{"formula": "cadmium mercury telluride (Cd₂HgTe₃)", "sg": "No. 36", "case": "(100) face, 13.8 Å thick film", "xc": "HSE12s", "valence band maximum below the vacuum level [eV]": 5.7}
{"formula": "ordered NaBa₀.₅Sr₀.₅BO₃", "sg": "No. 8", "xc": "GGA-PBEsol", "calculated density [g/cc]": 4.197, "average nearest-neighbor distance ⟨dNN⟩ [Å]": 1.750, "unit cell dimension a [Å]": 9.368, "length of lattice vector b [Å]": 5.472, "lattice parameter c [Å]": 6.111, "angle between the a and c axes of the conventional cell [deg]": 101.1}
{"formula": "zircon lutetium orthovanadate", "case": "In dopant on a vanadium site (In_V), site fraction 1/6", "xc": "GGA-PBEsol", "remark": "doubtful: the cell isn't fully relaxed", "net spin magnetisation per cell [μ_B]": 0.667, "largest on-site spin moment [μ_B]": 0.091}
{"formula": "intermetallic Pt₂Ni₃Al₅", "sg": "No. 123", "xc": "PBEsol+DMFT", "largest long-lived d-shell local moment in the paramagnetic state [μ_B]": 0.043, "maximum short-time (τ = 0) d-shell moment [μ_B]": 0.929, "mass enhancement factor": 1.090}
{"formula": "intermetallic Ni₂AuSn", "sg": "No. 139", "case": "As dopant on a Sn site (As_Sn), site fraction 1/8", "xc": "GGA-PBEsol", "mean density of states in a window of roughly ±0.4 eV centred on EF [states/eV per atom]": 0.593}
{"formula": "MoIr2Co", "sg": "I4/mmm", "xc": "PBEsol+DMFT", "largest long-lived d-shell local moment in the paramagnetic state [μ_B]": 0.590, "maximum short-time (τ = 0) d-shell moment [μ_B]": 1.749, "mass enhancement factor": 1.514}
{"formula": "intermetallic Ti₃NbRu₃Co", "sg": "No. 38", "case": "Mn dopant on a Co site (Mn_Co), site fraction 1/4", "xc": "N12", "mean density of states in a window of roughly ±0.4 eV centred on EF [states/eV per atom]": 0.650, "spin polarization near EF [%]": 11.50, "net spin magnetisation per cell [μ_B]": 3.816, "largest on-site spin moment [μ_B]": 1.121}
{"formula": "strontium lanthanum rhodium arsenide (SrLaRh₅As₂)", "sg": "No. 123", "case": "Ce dopant on a La site (Ce_La), site fraction 1/4", "xc": "GGA-PBEsol", "unit cell dimension a [Å]": 4.174, "lattice parameter c [Å]": 9.183, "average distance from the dopant site to its 12 nearest neighbors [Å]": 2.888, "atomic volume change ΔΩ/Ω0 [%]": -0.622}
{"formula": "intermetallic Au₃In₂Bi₂(001)", "sg": "No. 12", "case": "17.2 Å thick film", "xc": "SG4", "work function φ [eV]": 3.8}
{"formula": "intermetallic IrPt₂Al₃", "sg": "No. 69", "case": "Zn dopant on an Al site (Zn_Al) (next to 4 Al, 2 Ir and 6 Pt), site fraction 1/12", "xc": "GGA-PBEsol", "substitution energy [eV]": 0.7}
{"formula": "titanium tantalum gallium nitride (Ti₃TaGa₂N₂)", "sg": "No. 156", "xc": "r2SCAN+rVV10", "mean density of states in a window of roughly ±0.4 eV centred on EF [states/eV per atom]": 0.418}
{"formula": "intermetallic Zr₆MnSn₂", "sg": "No. 189", "case": "neutral Zr-site vacancy (V_Zr) (13-fold site), 27-atom supercell, referenced to the pure elements", "xc": "HSE", "remark": "doubtful: it includes the strain energy of another functional's geometry", "defect formation enthalpy ΔHf [eV]": 2.5}